According to r²SCAN+U, GaV2O4 (space group I41/amd) has a transport spin polarization for the optimal current direction of 85 %, a maximum altermagnetic spin splitting of 0.88 eV and an average AM spin splitting of 0.095 eV.

According to r2SCAN, Rh<sub>2</sub>LaP<sub>2</sub> (space group I4/mmm, tetragonal) has a volume per atom of 16.6 Å^3/atom.